Simulation summary

rev-vdW-DF2 predicts that Sn5Cu3O8 (P4mm, No. 99) (ε_biax = -0.75% in the (001) plane) has a lattice strain Δd/d_0 of the (001) planes of 0.758 %.

PBE predicts that T′-phase praseodymium cuprate (ε_biax = +1% in the (001) plane) has a lattice strain Δd/d_0 of the (001) planes of -0.541 %.

PBE predicts that MnFe4 (I4/mmm, No. 139) (ε_biax = -2% in the (001) plane) (remark: doubtful) has a lattice strain Δd/d_0 of the (001) planes of -4.196 %.

LDA predicts that Sn3PbSe2Te2 (I4/mmm, No. 139) (ε_biax = -3% in the (001) plane) has a lattice strain Δd/d_0 of the (001) planes of 0.247 %.

PBE predicts that HfZrSi2O8 (I-4m2, No. 119) (ε_biax = -0.8% in the (001) plane) has a lattice strain Δd/d_0 of the (001) planes of 0.529 %.

PBE predicts that WTeMo2O12 (I4mm, No. 107) (ε_biax = +2% in the (001) plane) has a lattice strain Δd/d_0 of the (001) planes of -0.478 %.

PBE gives Zr2TiSiO8 (I-4m2) (-1% biaxial strain in the (001) plane) a lattice strain Δd/d_0 of the (001) planes of 0.705 %.

PBEsol gives GeSc2Te4 (I-4m2, No. 119) (ε_biax = +0.8% in the (001) plane) a lattice strain Δd/d_0 of the (001) planes of -0.158 %.

PBE predicts that tetragonal barium titanium oxide (P4mm, No. 99) (ε_biax = -1.2% in the (001) plane) has a lattice strain Δd/d_0 of the (001) planes of 2.568 %.

PBE predicts that OsAl2 (I4/mmm, No. 139) (ε_biax = +0.8% in the (001) plane) has a lattice strain Δd/d_0 of the (001) planes of -0.523 %.

r²SCAN predicts that defect chalcopyrite zinc indium selenide (ε_biax = +0.75% in the (001) plane) has a lattice strain Δd/d_0 of the (001) planes of -0.771 %.

PBEsol predicts that TaSiAs (P4/nmm, No. 129) (ε_biax = +0.5% in the (001) plane) has a lattice strain Δd/d_0 of the (001) planes of -0.259 %.

PBE predicts that Sr2HfTiO6 (P4/m, No. 83) (ε_biax = +0.75% in the (001) plane) has a lattice strain Δd/d_0 of the (001) planes of -0.452 %.

r²SCAN predicts that TaNb2B2 (P4/mbm, No. 127) (ε_biax = +1.5% in the (001) plane) has a lattice strain Δd/d_0 of the (001) planes of -0.862 %.

r²SCAN predicts that RbFeF4 (rubidium iron tetrafluoride) (P4/mmm, No. 123) (ε_biax = +1% in the (001) plane) has a lattice strain Δd/d_0 of the (001) planes of -0.503 %.

PBE predicts that Ni6GeSi (P4/mmm, No. 123) (ε_biax = -2% in the (001) plane) has a lattice strain Δd/d_0 of the (001) planes of 2.064 %.

PBE gives CeCu2Ge2 (I4/mmm) (+1.5% biaxial strain in the (001) plane) a lattice strain Δd/d_0 of the (001) planes of -1.526 %.

PBE predicts that PtNi3Al4 (P4/mmm, No. 123) (ε_biax = +1.6% in the (001) plane) has a lattice strain Δd/d_0 of the (001) planes of -2.603 %.

PBE gives KIr4O8 (I4/m, No. 87) (ε_biax = -2% in the (001) plane) a lattice strain Δd/d_0 of the (001) planes of 0.793 %.

PBE+D3(BJ) predicts that CdHgI4 (P-4m2, No. 115) (ε_biax = -0.75% in the (001) plane) has a lattice strain Δd/d_0 of the (001) planes of 1.032 %.

r²SCAN gives Ta5Ge3 (I4/mcm) (+0.5% biaxial strain in the (001) plane) a lattice strain Δd/d_0 of the (001) planes of -0.413 %.

PBE gives scheelite lanthanum orthoniobate (ε_biax = +1.5% in the (001) plane) a lattice strain Δd/d_0 of the (001) planes of -1.295 %.

PBE predicts that fct iron platinum (ε_biax = -0.8% in the (001) plane) has a lattice strain Δd/d_0 of the (001) planes of 0.763 %.

PBEsol gives CeAlSn (I4_1md, No. 109) (ε_biax = -0.8% in the (001) plane) a lattice strain Δd/d_0 of the (001) planes of 0.634 %.

r²SCAN gives TiTaO4 (P-42_1m, No. 113) (ε_biax = -1.5% in the (001) plane) a lattice strain Δd/d_0 of the (001) planes of 1.476 %.

PBE gives TaNbSe8 (P422, No. 89) (ε_biax = -2.25% in the (001) plane) a lattice strain Δd/d_0 of the (001) planes of 0.547 %.

PBEsol predicts that Zn4ZrSb2As2 (P4/mmm, No. 123) (ε_biax = +1.5% in the (001) plane) has a lattice strain Δd/d_0 of the (001) planes of -0.789 %.

PBE gives AlInMnNi (P4/mmm, No. 123) (ε_biax = +3% in the (001) plane) a lattice strain Δd/d_0 of the (001) planes of -3.462 %.

PBE+D3(BJ) gives alpha-SnO (P4/nmm) (+0.8% biaxial strain in the (001) plane) a lattice strain Δd/d_0 of the (001) planes of -0.541 %.

r²SCAN predicts that Ce2GaSb4As (I4mm, No. 107) (ε_biax = -1.2% in the (001) plane) has a lattice strain Δd/d_0 of the (001) planes of 1.637 %.

PBEsol predicts that Fe5B2P (I4/mcm, No. 140) (ε_biax = +3% in the (001) plane) has a lattice strain Δd/d_0 of the (001) planes of -3.356 %.

PBE predicts that TiTaAl6 (P4/mmm, No. 123) (ε_biax = +1% in the (001) plane) has a lattice strain Δd/d_0 of the (001) planes of -0.395 %.